First-principles data

BaGdCuTe3 (Cmcm), absolute temperature 600 K
functional: r2SCAN+rVV10
lattice thermal conductivity within one 100 nm grain (a): 1.0 W/(m K)
lattice thermal conductivity within one 100 nm grain (b): 0.42 W/(m K)
lattice thermal conductivity within one 100 nm grain (c): 0.63 W/(m K)